First-principles data

trigonal Ga2TeSe [P3m1], 2D form, 4L by PBE+D3(BJ) → mean distance to the nearest neighbour 2.518 Å, height between the outermost atoms 29.23 Å, mean spacing of the layers 8.106 Å